orthorhombic FrCeAgS$_{3}$ (space group No. 63) by r²SCAN+rVV10 -> energy separation ΔE to the next valence band 0.00 eV
monoclinic AcBrCl$_{2}$ (space group No. 6) by r²SCAN+rVV10 -> energy separation ΔE to the next valence band 0.00 eV
C18H26N4O12Zn (space group P-1) by r²SCAN+rVV10 -> energy separation ΔE to the next valence band 0.32 eV
SrZnBiH (space group P3m1) by DFT-r2SCAN -> energy separation ΔE to the next valence band 0.00 eV